Computed values

PBEsol predicts that P substituting for Al at the coincidence θ-CuAl2–TaN interface (Al-terminated CuAl2(001), N-terminated WC-type TaN(0001)) (one solute atom per 1.08 nm², matched at 3:15 surface cells, rotated by 15°, TaN strained by 0.1% and -3.7%) (remark: not checked against measurements; an idealized interface, with no sites tried inside the TaN) has a minimum segregation energy over all sites, relative to a substitutional site in bulk CuAl2 (negative if bound) of -0.62 eV.